Computed values

| Compound | Space group | Method | Critical temperature within the anisotropic Migdal–Eliashberg formalism [K] | experiment |
|---|---|---|---|---|
| LiHg3 | P63/mmc | anisotropic Eliashberg theory in PBEsol | 1.7 | superconducting temperature = 1.7 K (DO_19) |
| rhombohedral Ti3Nb3HgIn | R3 | anisotropic Eliashberg theory in PBEsol | 14.8 | - |
| orthorhombic Ba2AgAu | Amm2 | anisotropic Eliashberg theory in PBEsol | 0.0 | - |
| rhombohedral SbSeS | R3m | anisotropic Eliashberg theory in PBEsol | 9.2 | - |
| hexagonal YCuSi | P6_3/mmc | anisotropic Eliashberg theory in PBEsol | 0.1 | - |
| LaAl | Cmcm | anisotropic Eliashberg theory in PBEsol | 0.0 | - |
| RaPdTl | P-62m | anisotropic Eliashberg theory in PBEsol | 1.2 | - |
| rhombohedral Li2H | R-3m | anisotropic Eliashberg theory in PBEsol | 2.2 | - |
| SrAu2Ge2 | I4/mmm | anisotropic Eliashberg theory in PBEsol | 1.6 | - |
| hexagonal BaPdSb | P-6m2 | anisotropic Eliashberg theory in PBEsol | 0.7 | - |
| trigonal Ba2ZnAlGe2 | P3m1 | anisotropic Eliashberg theory in PBEsol | 4.9 | - |
| tetragonal Hf3Nb4Ag | P4/mmm | anisotropic Eliashberg theory in PBEsol | 7.0 | - |
| tetragonal LaRhSi3 | I4mm | anisotropic Eliashberg theory in PBEsol | 1.0 | superconducting temperature = 2.7 K (tI10 (BaNiSn3 type)) |
| orthorhombic BaAuInSb | Cmcm | anisotropic Eliashberg theory in PBEsol | 2.5 | - |
| orthorhombic Ra2Pt2Ag | Immm | anisotropic Eliashberg theory in PBEsol | 0.0 | - |
| tetragonal YPdSi3 | I4mm | anisotropic Eliashberg theory in PBEsol | 4.6 | - |
| ThHg3 | P63/mmc | anisotropic Eliashberg theory in PBEsol | 0.2 | - |
| L21 Cu2HfAl | - | anisotropic Eliashberg theory in PBEsol | 0.0 | - |
| NaCl-type InTe | - | anisotropic Eliashberg theory in PBEsol | 1.7 | superconducting temperature = 2.2 K (B1) |
| hexagonal LaBeSi | P-6m2 | anisotropic Eliashberg theory in PBEsol | 6.9 | - |
| cubic MgZr2Re | Fm-3m | anisotropic Eliashberg theory in PBEsol | 0.1 | - |
| BaSr2 | Immm | anisotropic Eliashberg theory in PBEsol | 0.0 | - |
| AcMg2 | P63/mmc | anisotropic Eliashberg theory in PBEsol | 4.1 | - |
| YSc2S3 | P63/mmc | anisotropic Eliashberg theory in PBEsol | 1.6 | - |
| CaTi2N3 | P-3m1 | anisotropic Eliashberg theory in PBEsol | 7.5 | - |
| cubic La3AlO | Pm-3m | anisotropic Eliashberg theory in PBEsol | 0.0 | - |
| trigonal Ta2NbGaB4 | P3m1 | anisotropic Eliashberg theory in PBEsol | 0.5 | - |
| ThBiSb | I4/mmm | anisotropic Eliashberg theory in PBEsol | 0.0 | - |
| tetragonal HfCdBi | P4/nmm | anisotropic Eliashberg theory in PBEsol | 0.0 | - |
| hexagonal KNa3Ra2 | P6_3/mmc | anisotropic Eliashberg theory in PBEsol | 0.0 | - |
| orthorhombic Ca2GaAlSi2 | Imm2 | anisotropic Eliashberg theory in PBEsol | 6.6 | - |
| cubic LiSn3Se4 | Pm-3m | anisotropic Eliashberg theory in PBEsol | 4.1 | - |